DFT results

Task: estimate the r2SCAN result for rubidium arsenide (Rb3As) (space group Fm-3m, no. 225).
Answer: E_form -0.38 eV atom⁻¹

Q: What does LDA give for In2Au2Sn (space group P-3m1) (remark: doubtful: it includes the strain energy of another functional's geometry)?
A: The E_form is -0.15 eV atom⁻¹.

Q: What does PBEsol give for indium niobium oxide (InNbO4) (space group P2/c, no. 13)?
A: The E_form is -2.35 eV atom⁻¹.

Task: estimate the HSE06 result for zirconium hafnium carbide (ZrHf2C2) (space group Immm, no. 71).
Answer: E_form -0.87 eV atom⁻¹

Task: estimate the HSE06 result for Y4Se3STe2 (space group C2, no. 5).
Answer: E_form -2.04 eV atom⁻¹

Task: estimate the HSE06 result for intermetallic VRuNi (space group P-6m2, no. 187).
Answer: E_form -0.07 eV atom⁻¹

Q: What does PET-OMat-S (machine-learned potential) give for barium lanthanum selenide (BaLa2Se3) (space group P-3m1, no. 164)?
A: The E_form is -1.99 eV atom⁻¹.

Q: What does HSE06 give for GaLuB2O6 (space group R-3, no. 148) (remark: doubtful: it includes the strain energy of another functional's geometry)?
A: The E_form is -2.75 eV atom⁻¹.

Task: estimate the r2SCAN result for rubidium rhodium sulfide (RbRhS2) (space group R3m, no. 160).
Answer: E_form -0.91 eV atom⁻¹

Q: What does PET-MAD-S 1.6 (machine-learned potential) give for Fr5HBr4 (space group I4/m, no. 87)?
A: The E_form is -1.57 eV atom⁻¹.

As measured, ZrSiO4 (phase not stated) has a formation enthalpy of -2036 kJ/mol (298 K).
Task: estimate the HSE06 result for reidite (ZrSiO4) (remark: doubtful: it includes the strain energy of another functional's geometry).
Answer: E_form -3.26 eV atom⁻¹

Task: estimate the rVV10 result for intermetallic ZrRhAl5 (space group P4/mmm, no. 123).
Answer: E_form -0.60 eV atom⁻¹

Task: estimate the PBEsol result for AuBPAs (space group Pmm2, no. 25).
Answer: E_form -0.06 eV atom⁻¹

Q: What does PBEsol give for yttrium gallium aluminum antimonide (Y2Ga2AlSb5) (space group R3m, no. 160)?
A: The E_form is -0.21 eV atom⁻¹.

Task: estimate the r²SCAN+D3(BJ) result for AsAt3 (space group R-3, no. 148).
Answer: E_form -0.38 eV atom⁻¹

Q: What does r2SCAN give for tin silicide (Sn5Si) (space group P-62m, no. 189)?
A: The E_form is 0.41 eV atom⁻¹.